## CsCl-type IrGa in Pm-3m
r2SCAN results
shortest Ir–Ga bond length: 2.62 Å

## Pd3Sn2S2 in I213
r2SCAN results
shortest Pd–S bond length: 2.33 Å
shortest Pd–Sn bond length: 2.69 Å

## CaRhIn in P-62m
r2SCAN results
shortest Rh–In bond length: 2.75 Å
shortest Ca–Rh bond length: 2.98 Å

## Sr5Sb2O2 in Ima2
r2SCAN+rVV10 results
shortest Sr–O bond length: 2.38 Å
shortest Sr–Sb bond length: 3.21 Å

## TaPd9In2 in P4/mmm
r2SCAN results
shortest Pd–Pd distance: 2.74 Å
shortest Ta–Pd bond length: 2.74 Å
shortest Pd–In bond length: 2.80 Å

## Yb2RuOsO6 in C2/m
r2SCAN results
shortest Os–O bond length: 1.98 Å
shortest Ru–O bond length: 2.04 Å
shortest Yb–O bond length: 2.25 Å

## CuP in Cmcm
r2SCAN results
shortest P–P distance: 2.23 Å
shortest Cu–P bond length: 2.25 Å

## Rb3ScCr2Se6 in C2/m
r2SCAN+rVV10 results
shortest Cr–Se bond length: 2.59 Å
shortest Sc–Se bond length: 2.71 Å
shortest Rb–Se bond length: 3.30 Å

## SrMgPt2Zn in I-4m2
r2SCAN results
shortest Mg–Pt bond length: 2.63 Å
shortest Pt–Zn bond length: 2.63 Å
shortest Sr–Pt bond length: 3.25 Å

## CaPt2GeSi in P4/nmm
r2SCAN results
shortest Pt–Si bond length: 2.43 Å
shortest Pt–Ge bond length: 2.49 Å
shortest Ca–Ge bond length: 3.22 Å

## FeNi6Al3 in P21/m
r2SCAN results
shortest Fe–Ni bond length: 2.38 Å
shortest Ni–Al bond length: 2.41 Å
shortest Ni–Ni distance: 2.48 Å

## Cs5CuP2 in P63/mmc
r2SCAN+rVV10 results
shortest Cu–P bond length: 2.22 Å
shortest Cs–P bond length: 3.49 Å
shortest Cs–Cu bond length: 3.52 Å

## Rb4BiPa3O12 in Im-3m
r2SCAN results
shortest Bi–O bond length: 2.15 Å
shortest Pa–O bond length: 2.17 Å
shortest Rb–O bond length: 3.07 Å

## Zn8Ga in I4/mmm
r2SCAN results
shortest Zn–Zn distance: 2.71 Å
shortest Zn–Ga bond length: 2.77 Å

## Ta3VMo in C2/m
r2SCAN results
shortest V–V distance: 2.63 Å
shortest Ta–Mo bond length: 2.69 Å

## CoNi2Ga3 in P4/mmm
r2SCAN results
shortest Co–Ga bond length: 2.48 Å
shortest Ni–Ga bond length: 2.48 Å

## calcium pyroniobate (Ca2Nb2O7) in Cmc21
r2SCAN results
shortest Nb–O bond length: 1.81 Å
shortest Ca–O bond length: 2.33 Å

## La2MnIr4P3 in P-4m2
r2SCAN results
shortest Ir–P bond length: 2.36 Å
shortest Mn–Ir bond length: 2.44 Å
shortest La–P bond length: 3.15 Å

## HfNbSb in I4/mmm
r2SCAN results
shortest Hf–Sb bond length: 2.90 Å
shortest Nb–Nb distance: 2.92 Å

## Ca2CuO2F2 in I4/mmm
r2SCAN results
shortest Cu–O bond length: 1.92 Å
shortest Ca–F bond length: 2.35 Å

## Mg6Ge2Si in P-62m
r2SCAN results
shortest Mg–Ge bond length: 2.67 Å
shortest Mg–Si bond length: 2.73 Å

## C14H20O3 in P-1
r2SCAN+rVV10 results
shortest C–H bond length: 1.08 Å
shortest C–C distance: 1.33 Å
shortest C–O bond length: 1.42 Å

## ScZrPd4Ga2 in P-6m2
r2SCAN results
shortest Pd–Ga bond length: 2.57 Å
shortest Zr–Pd bond length: 2.84 Å
shortest Sc–Pd bond length: 2.85 Å

## Sr3AsCl3 in Pm-3m
r2SCAN+rVV10 results
shortest Sr–As bond length: 3.03 Å
shortest Sr–Cl bond length: 3.03 Å

## NaSF5 in Pnma
r2SCAN results
shortest S–F bond length: 1.60 Å
shortest Na–F bond length: 2.27 Å

## Cu2BCl6 in Ibam
r2SCAN+U+rVV10 results
shortest B–Cl bond length: 1.86 Å
shortest Cu–Cl bond length: 2.19 Å

## NaTlCl2 in R-3m
r2SCAN+rVV10 results
shortest Na–Cl bond length: 2.81 Å
shortest Tl–Cl bond length: 3.17 Å

## K3PuBr7 in Cm
r2SCAN+rVV10 results
shortest Pu–Br bond length: 2.76 Å
shortest K–Br bond length: 3.05 Å

## CsAcMnSe3 in Cmcm
r2SCAN+rVV10 results
shortest Mn–Se bond length: 2.50 Å
shortest Ac–Se bond length: 3.10 Å
shortest Cs–Se bond length: 3.68 Å

## BaAg(SO4)2 in C2/m
r2SCAN results
shortest S–O bond length: 1.44 Å
shortest Ag–O bond length: 2.19 Å
shortest Ba–O bond length: 2.74 Å

## Tl2IrI2Br4 in C2/m
r2SCAN+rVV10 results
shortest Ir–Br bond length: 2.51 Å
shortest Ir–I bond length: 2.62 Å
shortest Tl–Br bond length: 3.27 Å

## HgCdSe2 in R3m
r2SCAN+rVV10 results
shortest Cd–Se bond length: 2.64 Å
shortest Hg–Se bond length: 2.66 Å